Computed values

Within HSE06 ΔSCF on r²SCAN geometries, an In atom (neighbours O at 2.08, 2.12, 2.15, 2.22 and 2.31 Å; H at 1.91 Å; nearest metal Zn at 3.12 Å; 1.91 Å from the defect) at an O vacancy holding two H (charge +2; as one H on metal and a hydroxyl; the missing O was bonded to 4 In; nearest metals In at 2.3 Å, In at 2.3 Å, In at 2.3 Å, In at 2.6 Å and Ga at 3.6 Å) in low-density a-InGaZnO<sub>4</sub> (ρ = 5.53 g/cm³) (remark: not checked against measurements; a learned potential made the glass; without the cell's charged background, about 0.2 eV higher per unit of positive charge) is found to have a core-electron binding energy shift ΔCEBE of In 3d from the In mean in the defect-free film of 0.23 eV.
An In atom (with a share of the trapped electrons; neighbours O at 2.12, 2.14, 2.19, 2.36 and 2.64 Å; nearest metal In at 2.84 Å; 1.74 Å from the defect) at an O vacancy (charge 0; the missing O was bonded to 2 In and 1 Ga; nearest metals In at 1.7 Å, In at 1.7 Å, Ga at 2.6 Å, Ga at 3.1 Å and Ga at 3.3 Å) in amorphous In-Ga oxide (In:Ga = 2:1) was studied in LAK ΔSCF on r²SCAN geometries (remark: not checked against measurements; a learned potential made the glass; it may ionize in a larger cell), where its core-electron binding energy shift ΔCEBE of In 3d from the In mean in the defect-free film equals -0.78 eV.
An In atom (neighbours O at 2.11, 2.14, 2.20, 2.20 and 2.23 Å; H at 1.90 Å; nearest metal In at 3.11 Å; 1.9 Å from the defect) at interstitial H (charge -1; as H on metal; nearest metals In at 1.9 Å, In at 2.0 Å, In at 2.8 Å, In at 2.8 Å and In at 3.3 Å) in amorphous In2O3 was studied in r²SCAN ΔSCF (remark: not checked against measurements; a learned potential made the glass; usually not the lowest form at this charge; without the cell's charged background, about 0.2 eV higher per unit of positive charge), where its core-electron binding energy shift ΔCEBE of In 3d from the In mean in the defect-free film equals -0.38 eV.
Within LAK ΔSCF on r²SCAN geometries, an In atom (with a share of the trapped electrons; neighbours O at 2.05, 2.15, 2.21 and 2.24 Å; nearest metal Ga at 2.60 Å; 4.67 Å from the defect) at an O vacancy holding one H (charge -1; as H on metal; the missing O was bonded to 2 In, 1 Ga and 1 Zn; nearest metals In at 2.0 Å, Zn at 2.0 Å, Ga at 2.5 Å, In at 2.6 Å and Zn at 3.1 Å) in amorphous In-Ga-Zn oxide (In:Ga:Zn = 1:3:6) (remark: not checked against measurements; a learned potential made the glass; the structure isn't a minimum in HSE06; metals trap two of the electrons, and in HSE06 such forms are almost never as stable as charge +1; includes a lasting rearrangement of the glass; without the cell's charged background, about 0.2 eV higher per unit of positive charge) is found to have a core-electron binding energy shift ΔCEBE of In 3d from the In mean in the defect-free film of -0.45 eV.
Within HSE06 ΔSCF on r²SCAN geometries, an In atom (with a share of the trapped electrons; neighbours O at 2.02, 2.11, 2.12 and 2.19 Å; nearest metal Zn at 2.96 Å; 2.21 Å from the defect) at an O vacancy holding one H (charge -1; as H on metal; the missing O was bonded to 3 In and 1 Ga; nearest metals Ga at 1.6 Å, In at 2.2 Å, In at 2.4 Å, In at 2.5 Å and Ga at 3.4 Å) in amorphous mixed oxide of indium, gallium and zinc in the atomic proportions 2:1:2 (remark: not checked against measurements; a learned potential made the glass; the structure isn't a minimum in HSE06; it may ionize in a larger cell; metals trap two of the electrons, and in HSE06 such forms are almost never as stable as charge +1; without the cell's charged background, about 0.2 eV higher per unit of positive charge) is found to have a core-electron binding energy shift ΔCEBE of In 3d from the In mean in the defect-free film of -0.23 eV.
Within r²SCAN ΔSCF, an In atom (neighbours O at 2.09, 2.11, 2.12, 2.18 and 2.24 Å; nearest metal Zn at 2.83 Å) in amorphous indium zinc oxide with an atomic In:Zn ratio of 1:2 (melt-quench model no. 1, without defects) (remark: not checked against measurements; a learned potential made the glass) is found to have a core-electron binding energy shift ΔCEBE of In 3d from the In mean in the defect-free film of -0.20 eV.
An In atom (bonded to 4 O at 2.03 to 2.12 Å; 3.5 Å from the defect's centre; 4.9 Å into the amorphous In3GaZn2O8 from the interface) at an O vacancy with added 2 H (charge +2; 2.0 Å into the amorphous In3GaZn2O8 from the interface) in a stack of amorphous Al<sub>2</sub>O<sub>3</sub>/amorphous In<sub>3</sub>GaZn<sub>2</sub>O<sub>8</sub> heterostructure was studied in PBEsol ΔSCF on HSE06 geometries (remark: atoms' shifts narrowly missed their lab check; one small model of the interface; includes a wider rearrangement of the stack; the passivant doesn't stay bonded at the defect), where its ΔBE(In 3d) vs. the interior mean of defect-free amorphous In<sub>3</sub>GaZn<sub>2</sub>O<sub>8</sub> equals 0.79 eV, its In 3d initial-state shift with respect to the average binding energy in the interior of the amorphous In<sub>3</sub>GaZn<sub>2</sub>O<sub>8</sub> without the defect equals 1.03 eV and its screening contribution to the In 3d binding-energy shift with respect to the average inside the a-In<sub>3</sub>GaZn<sub>2</sub>O<sub>8</sub> without the defect equals -0.24 eV.
An In atom (with a share of the trapped electrons; neighbours O at 2.14, 2.23 and 2.45 Å; H at 1.97 Å; nearest metal In at 3.24 Å; 1.52 Å from the defect) at an O vacancy holding one H (charge -1; as H on metal; the missing O was bonded to 3 In; nearest metals In at 1.5 Å, In at 2.1 Å, In at 2.4 Å, Zn at 2.4 Å and In at 3.6 Å) in amorphous indium zinc oxide with an atomic In:Zn ratio of 2:1 was studied in LAK ΔSCF on r²SCAN geometries (remark: not checked against measurements; a learned potential made the glass; it may ionize in a larger cell; metals trap two of the electrons, and in HSE06 such forms are almost never as stable as charge +1; includes a lasting rearrangement of the glass; without the cell's charged background, about 0.2 eV higher per unit of positive charge), where its core-electron binding energy shift ΔCEBE of In 3d from the In mean in the defect-free film equals -0.30 eV.
An In atom (neighbours O at 2.13, 2.14, 2.16, 2.22 and 2.25 Å; H at 1.87 Å; nearest metal Ga at 3.07 Å; 1.87 Å from the defect) at interstitial H (charge -1; as H on metal; nearest metals In at 1.9 Å, In at 2.0 Å, In at 2.8 Å, In at 3.1 Å and In at 3.4 Å) in amorphous mixed oxide of indium, gallium and zinc in the atomic proportions 2:2:1 was studied in r²SCAN ΔSCF (remark: not checked against measurements; a learned potential made the glass; usually not the lowest form at this charge; without the cell's charged background, about 0.2 eV higher per unit of positive charge), where its core-electron binding energy shift ΔCEBE of In 3d from the In mean in the defect-free film equals -0.57 eV.
Within LAK ΔSCF on r²SCAN geometries, an In atom (neighbours O at 2.13, 2.16, 2.19, 2.22 and 2.24 Å; H at 1.94 Å; nearest metal In at 3.18 Å; 1.94 Å from the defect) at an O vacancy holding two H (charge 0; as two H on metals; the missing O was bonded to 3 In and 1 Zn; nearest metals In at 2.1 Å, In at 2.2 Å, Zn at 2.3 Å, In at 3.1 Å and In at 3.2 Å) in amorphous mixed oxide of indium, gallium and zinc in the atomic proportions 10:1:1 (remark: not checked against measurements; a learned potential made the glass) is found to have a core-electron binding energy shift ΔCEBE of In 3d from the In mean in the defect-free film of -0.25 eV.
Within LAK ΔSCF on r²SCAN geometries, an In atom (neighbours O at 2.06, 2.09, 2.17, 2.21, 2.22 and 2.31 Å; nearest metal Ga at 3.26 Å) in amorphous mixed oxide of indium, gallium and zinc in the atomic proportions 2:3:1 (melt-quench model no. 2, without defects) (remark: not checked against measurements; a learned potential made the glass) is found to have a core-electron binding energy shift ΔCEBE of In 3d from the In mean in the defect-free film of -0.65 eV.
An In atom (neighbours O at 2.18, 2.18, 2.23, 2.25, 2.25 and 2.32 Å; nearest metal Ga at 3.05 Å; 2.59 Å from the defect) at interstitial H (charge +1; as a hydroxyl; nearest metals In at 2.6 Å, In at 2.6 Å, In at 2.7 Å, In at 3.1 Å and In at 3.3 Å) in amorphous mixed oxide of indium, gallium and zinc in the atomic proportions 3:1:2 was studied in LAK ΔSCF on r²SCAN geometries (remark: not checked against measurements; a learned potential made the glass; without the cell's charged background, about 0.2 eV higher per unit of positive charge), where its core-electron binding energy shift ΔCEBE of In 3d from the In mean in the defect-free film equals 0.40 eV.
Within LAK ΔSCF on r²SCAN geometries, an In atom (with a share of the trapped electrons; neighbours O at 2.09, 2.13, 2.21 and 2.22 Å; nearest metal In at 2.84 Å; 2.54 Å from the defect) at interstitial H (charge -1; as a hydroxyl; nearest metals Ga at 2.4 Å, In at 2.5 Å, In at 2.6 Å, Zn at 2.7 Å and In at 3.0 Å) in amorphous mixed oxide of indium, gallium and zinc in the atomic proportions 2:1:1 (remark: not checked against measurements; a learned potential made the glass; it may ionize in a larger cell; metals trap two of the electrons, and in HSE06 such forms are almost never as stable as charge +1; without the cell's charged background, about 0.2 eV higher per unit of positive charge) is found to have a core-electron binding energy shift ΔCEBE of In 3d from the In mean in the defect-free film of -0.15 eV.
Within HSE06 ΔSCF on r²SCAN geometries, an In atom (neighbours O at 2.14, 2.18, 2.20, 2.22 and 2.47 Å; H at 1.86 Å; nearest metal Zn at 2.96 Å; 1.86 Å from the defect) at interstitial H (charge -1; as H on metal; nearest metals In at 1.9 Å, Zn at 1.9 Å, Zn at 2.4 Å, In at 2.5 Å and Ga at 3.2 Å) in amorphous In-Ga-Zn oxide (In:Ga:Zn = 5:1:6) (remark: not checked against measurements; a learned potential made the glass; usually not the lowest form at this charge; without the cell's charged background, about 0.2 eV higher per unit of positive charge) is found to have a core-electron binding energy shift ΔCEBE of In 3d from the In mean in the defect-free film of -0.17 eV.
A metal with a share of the trapped electrons at an O vacancy holding one H (charge -1; with two electrons trapped on metals) in amorphous In-Ga-Zn oxide (In:Ga:Zn = 2:1:3) was studied in LAK ΔSCF on r²SCAN geometries (remark: not checked against measurements; a learned potential made the glass; without the cell's charged background, about 0.2 eV higher per unit of positive charge; some sites may ionize in a larger cell; some sites include a lasting rearrangement of the glass; most sites are probably less stable than at charge +1), where its site-averaged In 3d CLS (8 In sites, site BE minus mean In BE in the defect-free film) equals -0.23 eV, its In 3d BE shift vs. the defect-free film's In mean (lowest of 8 In sites) equals -0.46 eV and its highest In 3d core-level shift among 8 In sites, relative to the mean In 3d binding energy of the defect-free film equals 0.08 eV.
Within HSE06 ΔSCF, an In atom (bonded to 4 O at 2.05 to 2.18 Å and 1 N at 2.19 Å; bonded to the added N; 1.0 Å into the amorphous InGaZnO4 from the interface) at an O vacancy with added N (charge +2; spin moment 1 μB; 2.6 Å into the amorphous InGaZnO4 from the interface) in a stack of amorphous Al<sub>2</sub>O<sub>3</sub>/amorphous InGaZnO<sub>4</sub> heterostructure (remark: atoms' shifts narrowly missed their lab check; one small model of the interface; the mean of any spin-split line; includes a wider rearrangement of the stack; atoms move off their sites) is found to have an In 3d core-level shift relative to the same atom in the defect-free structure of -0.10 eV.
Within r²SCAN ΔSCF, an In atom (with a share of the trapped electrons; neighbours O at 2.12, 2.17, 2.26 and 2.28 Å; nearest metal Ga at 2.64 Å; 1.74 Å from the defect) at an O vacancy (charge 0; the missing O was bonded to 1 In and 2 Ga; nearest metals Ga at 1.4 Å, In at 1.7 Å, Ga at 2.9 Å, Zn at 3.3 Å and Ga at 3.4 Å) in amorphous mixed oxide of indium, gallium and zinc in the atomic proportions 1:2:1 (remark: not checked against measurements; a learned potential made the glass) is found to have a core-electron binding energy shift ΔCEBE of In 3d from the In mean in the defect-free film of -0.54 eV.
Within r²SCAN ΔSCF, an In atom (neighbours O at 2.06, 2.16 and 2.20 Å; H at 1.70 Å; nearest metal Zn at 3.02 Å; 1.7 Å from the defect) at an O vacancy holding two H (charge 0; as two H on metals; the missing O was bonded to 3 In and 1 Ga; nearest metals Ga at 1.8 Å, In at 2.3 Å, In at 2.7 Å, In at 2.7 Å and In at 3.4 Å) in amorphous mixed oxide of indium, gallium and zinc in the atomic proportions 3:1:1 (remark: not checked against measurements; a learned potential made the glass) is found to have a core-electron binding energy shift ΔCEBE of In 3d from the In mean in the defect-free film of -0.07 eV.
An In atom (with a share of the trapped electrons; neighbours O at 2.10, 2.15, 2.19 and 2.30 Å; nearest metal In at 2.91 Å; 2.0 Å from the defect) at an O vacancy holding one H (charge -1; as H on metal; the missing O was bonded to 3 In and 1 Ga; nearest metals In at 2.0 Å, Ga at 2.1 Å, In at 2.2 Å, In at 2.4 Å and Ga at 3.2 Å) in amorphous indium gallium oxide with an atomic In:Ga ratio of 1:1 was studied in r²SCAN ΔSCF (remark: not checked against measurements; a learned potential made the glass; it may ionize in a larger cell; metals trap two of the electrons, and in HSE06 such forms are almost never as stable as charge +1; without the cell's charged background, about 0.2 eV higher per unit of positive charge), where its core-electron binding energy shift ΔCEBE of In 3d from the In mean in the defect-free film equals -1.03 eV.
Within HSE06 ΔSCF on r²SCAN geometries, an In atom (with a share of the trapped electrons; neighbours O at 2.12, 2.27, 2.29, 2.34 and 2.36 Å; nearest metal Zn at 2.84 Å; 2.01 Å from the defect) at an O vacancy (charge 0; the missing O was bonded to 3 In; nearest metals In at 2.0 Å, Zn at 2.2 Å, In at 2.4 Å, In at 2.5 Å and In at 2.9 Å) in amorphous mixed oxide of indium, gallium and zinc in the atomic proportions 5:1:3 (remark: not checked against measurements; a learned potential made the glass; the structure isn't a minimum in HSE06; it may ionize in a larger cell) is found to have a core-electron binding energy shift ΔCEBE of In 3d from the In mean in the defect-free film of -0.84 eV.
In on Ga's site next to a vacancy of N in wurtzite GaN (P63mc) (charge +1, atom: In with 3 N at 2.15 to 2.16 Å, part of the defect) was studied in r²SCAN ΔSCF (remark: such values missed their lab check, which had only other elements), where its In 3d core-level shift with respect to In_Ga in the 0 charge state equals 0.55 eV, its initial-state contribution to the In 3d core-level shift relative to substitutional In on the Ga site in charge state 0 equals 0.87 eV and its final-state relaxation contribution to the In 3d BE shift (reference: In on the Ga sublattice at charge 0) equals -0.32 eV.
An In atom (with a share of the trapped electrons; neighbours O at 2.08, 2.11, 2.29 and 2.32 Å; nearest metal In at 2.84 Å; 2.73 Å from the defect) at interstitial H (charge -1; as a hydroxyl; nearest metals In at 2.6 Å, In at 2.6 Å, In at 2.7 Å, Ga at 2.8 Å and Ga at 2.9 Å) in amorphous indium gallium oxide with an atomic In:Ga ratio of 3:1 was studied in HSE06 ΔSCF on r²SCAN geometries (remark: not checked against measurements; a learned potential made the glass; it may ionize in a larger cell; metals trap two of the electrons, and in HSE06 such forms are almost never as stable as charge +1; without the cell's charged background, about 0.2 eV higher per unit of positive charge), where its core-electron binding energy shift ΔCEBE of In 3d from the In mean in the defect-free film equals -0.10 eV.
Within r²SCAN ΔSCF on HSE06 geometries, an In atom (bonded to 6 O at 2.09 to 2.31 Å; 2.2 Å into the amorphous InGaZnO4 from the interface) in a stack of amorphous SiO<sub>2</sub>/amorphous InGaZnO<sub>4</sub> heterostructure (remark: atoms' shifts narrowly missed their lab check; one small model of the interface) is found to have an In 3d BE shift (reference: mean peak position inside the amorphous InGaZnO<sub>4</sub> film) of 0.43 eV.
Within r²SCAN ΔSCF, an In atom (with a share of the trapped electrons; neighbours O at 2.20, 2.21, 2.23, 2.26 and 2.39 Å; nearest metal Zn at 2.88 Å; 1.75 Å from the defect) at an O vacancy (charge 0; the missing O was bonded to 2 In and 2 Zn; nearest metals In at 1.7 Å, Zn at 2.3 Å, In at 2.5 Å, Zn at 2.6 Å and Zn at 3.1 Å) in amorphous indium zinc oxide with an atomic In:Zn ratio of 1:3 (remark: not checked against measurements; a learned potential made the glass; it may ionize in a larger cell; includes a lasting rearrangement of the glass) is found to have a core-electron binding energy shift ΔCEBE of In 3d from the In mean in the defect-free film of -0.59 eV.
An In atom (with a share of the trapped electrons; neighbours O at 2.04, 2.17, 2.28 and 2.33 Å; nearest metal In at 2.77 Å; 4.16 Å from the defect) at interstitial H (charge -1; as a hydroxyl; nearest metals Ga at 2.5 Å, Zn at 2.7 Å, In at 2.8 Å, Ga at 3.4 Å and Zn at 3.6 Å) in amorphous mixed oxide of indium, gallium and zinc in the atomic proportions 1:1:4 was studied in LAK ΔSCF on r²SCAN geometries (remark: not checked against measurements; a learned potential made the glass; metals trap two of the electrons, and in HSE06 such forms are almost never as stable as charge +1; includes a lasting rearrangement of the glass; without the cell's charged background, about 0.2 eV higher per unit of positive charge), where its core-electron binding energy shift ΔCEBE of In 3d from the In mean in the defect-free film equals -0.74 eV.
Within LAK ΔSCF on r²SCAN geometries, an In atom (neighbours O at 2.10, 2.16, 2.18, 2.25 and 2.61 Å; H at 1.91 Å; nearest metal In at 3.11 Å; 1.91 Å from the defect) at an O vacancy holding one H (charge +1; as H on metal; the missing O was bonded to 3 In; nearest metals In at 2.1 Å, In at 2.3 Å, In at 2.5 Å, In at 3.1 Å and In at 3.2 Å) in amorphous In-Zn oxide (In:Zn = 5:1) (remark: not checked against measurements; a learned potential made the glass; without the cell's charged background, about 0.2 eV higher per unit of positive charge) is found to have a core-electron binding energy shift ΔCEBE of In 3d from the In mean in the defect-free film of 0.36 eV.